First-principles data

Task: estimate the r2SCAN result for AgHSe [Cc] (remark: doubtful: it relaxed to a cell whose proportions differ from the given one's by over 8%).
Answer: onset of the high-absorption region (α ≥ 10/μm) 2.299 eV, R(589 nm) 23.72 %, real part of the complex refractive index at 589 nm 2.865, Im(ñ) at 589 nm 0.293, real part of the complex refractive index at 193 nm 2.107 and Im(ñ) at 193 nm 1.106

Q: What does TASK give for Y₂ZnSnO₆ [C2/m]?
A: The onset of the high-absorption region (α ≥ 10/μm) is 5.918 eV, the R(589 nm) is 9.675 %, the real part of the complex refractive index at 589 nm is 1.903, the Im(ñ) at 589 nm is 0.000, the real part of the complex refractive index at 193 nm is 2.419 and the Im(ñ) at 193 nm is 0.292.

Q: What does HSE06+D3 give for Al₂SeSCl₂ [Pm] (+2.4% uniaxial strain along [010])?
A: The onset of the high-absorption region (α ≥ 10/μm) is 5.338 eV, the R(589 nm) is 10.58 %, the real part of the complex refractive index at 589 nm is 1.964, the Im(ñ) at 589 nm is 0.000, the real part of the complex refractive index at 193 nm is 2.815 and the Im(ñ) at 193 nm is 0.578.

Task: estimate the PBEsol result for RbVBr₆ [F4̄3m].
Answer: onset of the high-absorption region (α ≥ 10/μm) 0.724 eV, R(589 nm) 5.800 %, real part of the complex refractive index at 589 nm 1.605, Im(ñ) at 589 nm 0.172, real part of the complex refractive index at 193 nm 1.786 and Im(ñ) at 193 nm 0.128

Task: estimate the HSEsol result for silver gallium sulfide (AgGaS₂) [R3m].
Answer: onset of the high-absorption region (α ≥ 10/μm) 3.060 eV, R(589 nm) 26.20 %, real part of the complex refractive index at 589 nm 3.095, Im(ñ) at 589 nm 0.074, real part of the complex refractive index at 193 nm 2.298 and Im(ñ) at 193 nm 1.598
In the lab, AgGaS2 (chalcopyrite, I-42d) shows a refractive index of 2.32.

Task: estimate the DD-RSH-CAM result for Al₂TaNbO₈ [P2].
Answer: onset of the high-absorption region (α ≥ 10/μm) 6.364 eV, R(589 nm) 11.38 %, real part of the complex refractive index at 589 nm 2.018, Im(ñ) at 589 nm 0.000, real part of the complex refractive index at 193 nm 2.876 and Im(ñ) at 193 nm 0.208

Task: estimate the r2SCAN result for AgAlGeS₄ [I4̄] (+1% uniaxial strain along [001]).
Answer: onset of the high-absorption region (α ≥ 10/μm) 3.113 eV, R(589 nm) 19.31 %, real part of the complex refractive index at 589 nm 2.568, Im(ñ) at 589 nm 0.000, real part of the complex refractive index at 193 nm 2.267 and Im(ñ) at 193 nm 1.483

Task: estimate the HSEsol result for BeMg2SeTe2 [Imm2].
Answer: onset of the high-absorption region (α ≥ 10/μm) 4.234 eV, R(589 nm) 18.00 %, real part of the complex refractive index at 589 nm 2.474, Im(ñ) at 589 nm 0.000, real part of the complex refractive index at 193 nm 2.176 and Im(ñ) at 193 nm 2.419

Task: estimate the r2SCAN result for Mg2BiSbO6 [R-3].
Answer: onset of the high-absorption region (α ≥ 10/μm) 3.632 eV, R(589 nm) 13.71 %, real part of the complex refractive index at 589 nm 2.176, Im(ñ) at 589 nm 0.000, real part of the complex refractive index at 193 nm 1.833 and Im(ñ) at 193 nm 1.180

Q: What does r2SCAN give for O3-NaScO2 [R-3m] (+4.5% shear strain between [0001] and [1-100])?
A: The onset of the high-absorption region (α ≥ 10/μm) is 5.245 eV, the R(589 nm) is 10.44 %, the real part of the complex refractive index at 589 nm is 1.955, the Im(ñ) at 589 nm is 0.000, the real part of the complex refractive index at 193 nm is 2.087 and the Im(ñ) at 193 nm is 0.612.

Q: What does SOGGA11 give for CaMgGe [P6̄2m] (+0.8% uniaxial strain along [0001])?
A: The onset of the high-absorption region (α ≥ 10/μm) is 1.501 eV, the R(589 nm) is 57.51 %, the real part of the complex refractive index at 589 nm is 4.546, the Im(ñ) at 589 nm is 3.470, the real part of the complex refractive index at 193 nm is 0.829 and the Im(ñ) at 193 nm is 1.713.

Task: estimate the RS-DDH result for orthorhombic silicon disulfide [Ibam] (-4.5% biaxial strain in the (010) plane) (remark: doubtful: the result may owe much to the strain of another method's geometry).
Answer: onset of the high-absorption region (α ≥ 10/μm) 5.925 eV, R(589 nm) 12.08 %, real part of the complex refractive index at 589 nm 2.065, real part of the complex refractive index at 193 nm 2.669 and Im(ñ) at 193 nm 0.300

Q: What does r2SCAN give for tetragonal BaTiO3 [P4mm] (+5.4% shear strain between [100] and [001])?
A: The onset of the high-absorption region (α ≥ 10/μm) is 3.350 eV, the R(589 nm) is 18.27 %, the real part of the complex refractive index at 589 nm is 2.493, the Im(ñ) at 589 nm is 0.000, the real part of the complex refractive index at 193 nm is 1.915 and the Im(ñ) at 193 nm is 0.807.
Experiment gives unstrained BaTiO3 (perovskite, P4mm) a refractive index of 2.4.

Q: What does PBEsol give for BiPO4 [I41/amd]?
A: The onset of the high-absorption region (α ≥ 10/μm) is 4.611 eV, the R(589 nm) is 13.68 %, the real part of the complex refractive index at 589 nm is 2.174, the Im(ñ) at 589 nm is 0.000, the real part of the complex refractive index at 193 nm is 2.302 and the Im(ñ) at 193 nm is 1.361.

Task: estimate the r2SCAN result for Cu₂CoI₄ [Fmm2].
Answer: onset of the high-absorption region (α ≥ 10/μm) 1.286 eV, R(589 nm) 15.43 %, real part of the complex refractive index at 589 nm 2.106, real part of the complex refractive index at 193 nm 2.542 and Im(ñ) at 193 nm 1.088

Q: What does r2SCAN give for Ag3P11 [Cm] (-2% biaxial strain in the (100) plane)?
A: The onset of the high-absorption region (α ≥ 10/μm) is 1.921 eV, the R(589 nm) is 37.92 %, the real part of the complex refractive index at 589 nm is 4.086, the Im(ñ) at 589 nm is 0.679, the real part of the complex refractive index at 193 nm is 1.858 and the Im(ñ) at 193 nm is 2.232.

Q: What does PBEsol give for Ba₂ZrTiO₆ [P4/mmm]?
A: The onset of the high-absorption region (α ≥ 10/μm) is 3.028 eV, the R(589 nm) is 20.56 %, the real part of the complex refractive index at 589 nm is 2.658, the Im(ñ) at 589 nm is 0.043, the real part of the complex refractive index at 193 nm is 2.199 and the Im(ñ) at 193 nm is 1.121.

Task: estimate the HSE06 result for MgCdTe₂ [Amm2] (+2% uniaxial strain along [010]).
Answer: onset of the high-absorption region (α ≥ 10/μm) 3.205 eV, R(589 nm) 20.21 %, real part of the complex refractive index at 589 nm 2.634, Im(ñ) at 589 nm 0.006, real part of the complex refractive index at 193 nm 2.309 and Im(ñ) at 193 nm 2.221

Task: estimate the HSE06 result for Mg₄ZnHgAs₄ [P3m1] (-4.5% uniaxial strain along [0001]).
Answer: onset of the high-absorption region (α ≥ 10/μm) 1.942 eV, R(589 nm) 38.03 %, real part of the complex refractive index at 589 nm 4.097, Im(ñ) at 589 nm 0.685, real part of the complex refractive index at 193 nm 1.356 and Im(ñ) at 193 nm 2.629

Q: What does PBEsol give for CsSrBi [P4/nmm] (at 1 GPa)?
A: The onset of the high-absorption region (α ≥ 10/μm) is 1.740 eV, the R(589 nm) is 36.38 %, the real part of the complex refractive index at 589 nm is 3.802, the Im(ñ) at 589 nm is 0.919, the real part of the complex refractive index at 193 nm is 0.962 and the Im(ñ) at 193 nm is 0.977.

Q: What does PBEsol give for Ca₆W₂N₆O [R3̄]?
A: The onset of the high-absorption region (α ≥ 10/μm) is 1.663 eV, the R(589 nm) is 26.59 %, the real part of the complex refractive index at 589 nm is 2.818, the Im(ñ) at 589 nm is 0.882, the real part of the complex refractive index at 193 nm is 1.790 and the Im(ñ) at 193 nm is 1.360.

Task: estimate the M06-HF result for MgLa₂ZrO₆ [R3̄] (+0.5% biaxial strain in the (0001) plane).
Answer: onset of the high-absorption region (α ≥ 10/μm) 13.41 eV, R(589 nm) 6.649 %, real part of the complex refractive index at 589 nm 1.695, Im(ñ) at 589 nm 0.000, real part of the complex refractive index at 193 nm 1.764 and Im(ñ) at 193 nm 0.000

Q: What does TASK give for LaYbH₂O₄ [Pm] (-2.4% biaxial strain in the (100) plane)?
A: The onset of the high-absorption region (α ≥ 10/μm) is 6.721 eV, the R(589 nm) is 8.132 %, the real part of the complex refractive index at 589 nm is 1.798, the Im(ñ) at 589 nm is 0.000, the real part of the complex refractive index at 193 nm is 2.226 and the Im(ñ) at 193 nm is 0.038.

Task: estimate the HSE06 result for zinc-blende magnesium selenide (-1.5% biaxial strain in the (001) plane).
Answer: onset of the high-absorption region (α ≥ 10/μm) 4.870 eV, R(589 nm) 13.07 %, real part of the complex refractive index at 589 nm 2.133, Im(ñ) at 589 nm 0.000, real part of the complex refractive index at 193 nm 2.984 and Im(ñ) at 193 nm 1.621
In experiments on unstrained MgSe (rock salt, Fm-3m), the refractive index is 2.44 (at 589 nm).

Task: estimate the PBEsol result for CdI₃ [C2] (+1.6% biaxial strain in the (100) plane).
Answer: onset of the high-absorption region (α ≥ 10/μm) 2.172 eV, R(589 nm) 29.81 %, real part of the complex refractive index at 589 nm 3.381, Im(ñ) at 589 nm 0.269, real part of the complex refractive index at 193 nm 2.157 and Im(ñ) at 193 nm 1.193

Q: What does HSE06 give for Li₄ZrS₄ [I4̄2m]?
A: The onset of the high-absorption region (α ≥ 10/μm) is 4.490 eV, the R(589 nm) is 12.90 %, the real part of the complex refractive index at 589 nm is 2.121, the Im(ñ) at 589 nm is 0.000, the real part of the complex refractive index at 193 nm is 2.110 and the Im(ñ) at 193 nm is 1.115.

Q: What does r2SCAN give for BaGeAs₂O₈ [C2/m] (+1.6% biaxial strain in the (001) plane)?
A: The onset of the high-absorption region (α ≥ 10/μm) is 5.009 eV, the R(589 nm) is 8.637 %, the real part of the complex refractive index at 589 nm is 1.832, the Im(ñ) at 589 nm is 0.000, the real part of the complex refractive index at 193 nm is 2.096 and the Im(ñ) at 193 nm is 0.461.

Q: What does PBEsol give for Ga2SiSe [I-42d] (+3% shear strain between [100] and [001])?
A: The onset of the high-absorption region (α ≥ 10/μm) is 1.667 eV, the R(589 nm) is 43.93 %, the real part of the complex refractive index at 589 nm is 4.223, the Im(ñ) at 589 nm is 1.687, the real part of the complex refractive index at 193 nm is 1.018 and the Im(ñ) at 193 nm is 2.463.

Q: What does PBEsol give for Pb3Te2Br2 [C2/m] (+1.5% biaxial strain in the (001) plane)?
A: The onset of the high-absorption region (α ≥ 10/μm) is 1.661 eV, the R(589 nm) is 47.92 %, the real part of the complex refractive index at 589 nm is 4.593, the Im(ñ) at 589 nm is 1.999, the real part of the complex refractive index at 193 nm is 1.171 and the Im(ñ) at 193 nm is 1.205.

Task: estimate the r²SCAN50 result for Tl₂SnSeTe [P2₁/m] (on the lattice of K2SnSeTe) (remark: doubtful).
Answer: onset of the high-absorption region (α ≥ 10/μm) 2.917 eV and R(589 nm) 25.18 %

Task: estimate the Hartree-Fock result for SbAs₃Se₂Te₄ [Pm].
Answer: onset of the high-absorption region (α ≥ 10/μm) 4.904 eV, R(589 nm) 33.22 %, real part of the complex refractive index at 589 nm 3.721, real part of the complex refractive index at 193 nm 5.631 and Im(ñ) at 193 nm 5.325

Q: What does r2SCAN give for Zn₅HgSiO₈ [Immm]?
A: The onset of the high-absorption region (α ≥ 10/μm) is 3.243 eV, the R(589 nm) is 14.91 %, the real part of the complex refractive index at 589 nm is 2.257, the Im(ñ) at 589 nm is 0.028, the real part of the complex refractive index at 193 nm is 2.106 and the Im(ñ) at 193 nm is 0.721.